When gaseous BFBr⁻ (singlet, anion of: bromofluoroboron) is calculated with ωB97X-D3(BJ), the harmonic wavenumber (mode 1 of 3 in ascending order) is 118 cm-1, the harmonic wavenumber (mode 2 of 3 in ascending order) is 306 cm-1 and the harmonic wavenumber (mode 3 of 3 in ascending order) is 1211 cm-1.
When a Cd dopant on a Pb site (CdPb) in orthorhombic PbZrO3 (4h site with 8 bonds to O averaging 2.73 Å, at the point in the growth window where the defect forms most readily, element-referenced μ(Cd) = -1.42 eV and μ(Pb) = -1.39 eV) is calculated with r²SCAN with HSE06 band edges (remark: not checked against measurements), the formation energy with Fermi level at valence band top (charge 0) is 0.63 eV, the formation energy with Fermi level at valence band top (charge -1) is 3.86 eV, the formation energy with Fermi level at valence band top (charge -2) is 6.76 eV and the formation energy with Fermi level in mid gap is 0.63 eV.